SevenNet-l3i5 (machine-learned potential) gives eta carbide (Fe₂C) (under biaxial strain of +1.5% in the (100) plane) a strain-induced change in total energy of 2.439 meV per atom and a mean in-plane stress (negative in compression) of 2.696 GPa.
GFN1-xTB (tight binding) gives cubic boron arsenide (under biaxial strain of -2.4% in the (001) plane, other dimensions fixed) a strain-induced change in total energy of 19.16 meV per atom and a mean in-plane stress (negative in compression) of -10.38 GPa.